- Zr3S3Se2Te in Cm, +1.5% biaxial strain in the (001) plane: r²SCAN+D3(BJ) longest Se bond length in the first coordination shell 2.734 Å, lattice strain Δd/d_0 of the (001) planes -0.743 %
- ZrSe3 in No. 11, uniaxially strained by +2% along [010]: r²SCAN+D3(BJ) longest Se bond length in the first coordination shell 2.881 Å, mean lateral strain ε_lat -0.469 %
- ScLaNa2SeS3 in No. 6, ε_biax = +1% in the (010) plane: r²SCAN longest Se bond length in the first coordination shell 3.034 Å, lattice strain Δd/d_0 of the (010) planes -0.520 %
- PtSSe in C2/m, +1.2% biaxial strain in the (100) plane: r²SCAN+D3(BJ) longest Se bond length in the first coordination shell 2.518 Å, lattice strain Δd/d_0 of the (100) planes -1.040 %
- GaY3Se2 in No. 71: r²SCAN longest Se bond length in the first coordination shell 2.936 Å
- Pb6SSe5 in No. 12, ε_biax = -0.5% in the (100) plane: HSE longest Se bond length in the first coordination shell 3.120 Å, lattice strain Δd/d_0 of the (100) planes 0.496 %
- SiSSe in Ima2, -1% biaxial strain in the (010) plane: HSE06+D3 longest Se bond length in the first coordination shell 2.264 Å
- Ag2Sc2S3Se in C2, -2% biaxial strain in the (001) plane: r²SCAN longest Se bond length in the first coordination shell 2.684 Å, lattice strain Δd/d_0 of the (001) planes 3.067 %
- GeAsSe in No. 52, ε_biax = +1.5% in the (001) plane: r²SCAN+D3(BJ) longest Se bond length in the first coordination shell 2.385 Å, lattice strain Δd/d_0 of the (001) planes -1.439 %
- Cs2TiSe3 in Cmcm, +2% biaxial strain in the (010) plane: HSE longest Se bond length in the first coordination shell 2.543 Å, lattice strain Δd/d_0 of the (010) planes -1.443 %
- Sn3Pb3Se2Te4 in No. 12, ε_biax = -3% in the (010) plane: r²SCAN longest Se bond length in the first coordination shell 3.159 Å, lattice strain Δd/d_0 of the (010) planes 1.974 %
- Cd3PbSe3Te in No. 25, ε_biax = -1.5% in the (010) plane: r²SCAN longest Se bond length in the first coordination shell 2.989 Å, lattice strain Δd/d_0 of the (010) planes 1.922 %
- ordered In0.75Ga0.25Se0.75S0.25 in No. 8, uniaxially strained by +1% along [001]: r²SCAN+D3(BJ) longest Se bond length in the first coordination shell 2.663 Å, mean lateral strain ε_lat -0.264 %
- Al2Se5 in No. 12, uniaxially strained by -3% along [010]: r²SCAN+D3(BJ) longest Se bond length in the first coordination shell 2.653 Å, mean lateral strain ε_lat 0.760 %